Ga<sub>4</sub>AlBP<sub>4</sub>Sb<sub>2</sub> (space group Cm) by DFT-r2SCAN → harmonic average of the effective mass of holes over crystal directions 0.201 m₀
As<sub>2</sub>O<sub>3</sub> (space group P6<sub>3</sub>mc) by DFT-r2SCAN → harmonic average of the effective mass of holes over crystal directions 2.062 m₀
CdGeAl2O5 (space group P3m1) by TASK (remark: doubtful) → harmonic average of the effective mass of holes over crystal directions 1.860 m₀
Fr<sub>2</sub>AsOF<sub>5</sub> (space group I4mm), -1.6% uniaxial strain along [110] by r²SCAN+D4 (remark: doubtful) → harmonic average of the effective mass of holes over crystal directions 2.604 m₀
Sc<sub>2</sub>S<sub>3</sub> (space group Fddd), -1.2% biaxial strain in the (001) plane by r²SCAN+D3(BJ) → harmonic average of the effective mass of holes over crystal directions 0.484 m₀, strain energy per atom 2.641 meV/atom, average in-plane stress (tensile positive) -1.716 GPa
NaCaLuH<sub>6</sub> (space group P-6) by PBEsol+D3(BJ) → harmonic average of the effective mass of holes over crystal directions 1.432 m₀
C8H14O4 (space group P1), at 0.5 GPa by r²SCAN+D3(BJ) (remark: doubtful) → harmonic average of the effective mass of holes over crystal directions 3.356 m₀
YLu<sub>2</sub>TaO<sub>7</sub> (space group Cmcm) by DFT-PBEsol → harmonic average of the effective mass of holes over crystal directions 1.613 m₀
Sr3PbO4 (space group Pm-3m) by TM → harmonic average of the effective mass of holes over crystal directions 0.166 m₀
RbSc2TlSe4 (space group P-6m2), on the lattice of RbY2TlSe4 by rSCAN → harmonic average of the effective mass of holes over crystal directions 0.674 m₀
YBO<sub>2</sub>Se (space group Cmc2<sub>1</sub>), +2.4% uniaxial strain along [010], other dimensions held by DFT-r2SCAN (remark: doubtful) → harmonic average of the effective mass of holes over crystal directions 0.733 m₀
Zr<sub>4</sub>Fe<sub>2</sub>Pt<sub>2</sub>SbAs<sub>3</sub> (space group C2), -4.5% biaxial strain in the (100) plane, other dimensions held by DFT-r2SCAN → harmonic average of the effective mass of holes over crystal directions 1.260 m₀, strain energy per atom 94.74 meV/atom, average in-plane stress (tensile positive) -20.19 GPa
monoclinic ScOF (space group P21/c) by DFT-PBEsol (remark: doubtful) → harmonic average of the effective mass of holes over crystal directions 1.659 m₀
ordered GeSe<sub>0.5</sub>Te<sub>0.5</sub>, free-standing 2D crystal, -1.5% uniaxial strain along a shortest lattice vector by DFT-PBEsol → harmonic average of the effective mass of holes over crystal directions 0.118 m₀, strain energy per atom 1.226 meV/atom, uniaxial stress as force per unit width (positive for tension) -0.600 N/m
α-UH2O4, +1% biaxial strain in the (100) plane by DFT-r2SCAN → harmonic average of the effective mass of holes over crystal directions 1.878 m₀, strain energy per atom 0.657 meV/atom, average in-plane stress (tensile positive) 0.950 GPa
InGeS<sub>3</sub> (space group C2/m), at 0.5 GPa by SOGGA (remark: doubtful) → harmonic average of the effective mass of holes over crystal directions 0.751 m₀
ordered Ga<sub>0.2</sub>Al<sub>0.8</sub>As (space group I-4m2) by DFT-PBEsol → harmonic average of the effective mass of holes over crystal directions 0.203 m₀, G<sub>VRH</sub> 40.09 GPa, Young's modulus E in the Hill approximation 101.4 GPa, ν<sub>VRH</sub> 0.264, estimated Vickers hardness (empirical correlation) 6.053 GPa
In<sub>2</sub>GaAlO<sub>6</sub> (space group Cm), +1% biaxial strain in the (010) plane by mBJ (remark: doubtful) → harmonic average of the effective mass of holes over crystal directions 3.791 m₀
SrAg<sub>2</sub>SiO<sub>3</sub>Se (space group P1) by DFT-PBEsol (remark: doubtful: it relaxed to a cell whose proportions differ from the given one's by over 8%) → harmonic average of the effective mass of holes over crystal directions 0.710 m₀
Se<sub>2</sub>S (space group P2<sub>1</sub>), -2.4% biaxial strain in the (001) plane by GLLB-SC → harmonic average of the effective mass of holes over crystal directions 1.246 m₀
C<sub>2</sub>Cl<sub>4</sub>N<sub>3</sub>P (space group Cmcm) by r²SCAN+D3(BJ) → harmonic average of the effective mass of holes over crystal directions 1.807 m₀
4H-ZnS (space group P6<sub>3</sub>mc), +5.4% shear strain between [0001] and [1-100] by vdW-DF2 → harmonic average of the effective mass of holes over crystal directions 0.385 m₀, strain energy per atom 5.056 meV/atom, σ<sub>shear</sub> 1.378 GPa [experimental value: unstrained ZnS (phase not stated): hole mass 0.57 m_e (weighted average)]
Mg3SeTe2 (space group P-3m1) by DFT-r2SCAN → harmonic average of the effective mass of holes over crystal directions 0.375 m₀, G<sub>VRH</sub> 36.67 GPa, Young's modulus E in the Hill approximation 89.77 GPa, ν<sub>VRH</sub> 0.224, v<sub>L</sub> (polycrystal) 4.712 km s⁻¹
MgCdHg2S4 (space group R3m) by mBJ → harmonic average of the effective mass of holes over crystal directions 0.462 m₀
ordered SnSe<sub>0.5</sub>Te<sub>0.5</sub> (space group Cm), -0.5% uniaxial strain along [100] by rev-vdW-DF2 → harmonic average of the effective mass of holes over crystal directions 0.124 m₀, strain energy per atom 0.138 meV/atom, axial stress under uniaxial loading (tensile positive) -0.269 GPa
C<sub>6</sub>H<sub>6</sub>IP (space group P2<sub>1</sub>/m) by DFT (LDA) → harmonic average of the effective mass of holes over crystal directions 3.208 m₀
Sn<sub>3</sub>SiS<sub>4</sub>Se<sub>4</sub> (space group P2/m), on the lattice of Sn3GeS4Se4 by rev-vdW-DF2 → harmonic average of the effective mass of holes over crystal directions 0.787 m₀
C<sub>6</sub>H<sub>9</sub>N<sub>5</sub>Pd (space group P-1), at 4 GPa by r²SCAN+rVV10 (remark: doubtful) → harmonic average of the effective mass of holes over crystal directions 2.476 m₀
Cs<sub>6</sub>RbKAu<sub>4</sub>P<sub>4</sub> (space group Cm) by DFT-PBEsol → harmonic average of the effective mass of holes over crystal directions 1.085 m₀
Cd<sub>2</sub>Mg<sub>3</sub>S<sub>3</sub>Se<sub>2</sub> (space group Imm2), -1.6% biaxial strain in the (010) plane by BEEF-vdW → harmonic average of the effective mass of holes over crystal directions 0.528 m₀
SeS (space group P1), +3% biaxial strain in the (001) plane, other dimensions held by rev-vdW-DF2 (remark: doubtful: it relaxed to a cell whose proportions differ from the given one's by over 8%) → harmonic average of the effective mass of holes over crystal directions 0.541 m₀, strain energy per atom 3.222 meV/atom, average in-plane stress (tensile positive) 0.733 GPa
NaSnF<sub>2</sub>Br (space group P2<sub>1</sub>/m), on the lattice of NaSnF2Cl by DFT (LDA) → harmonic average of the effective mass of holes over crystal directions 1.253 m₀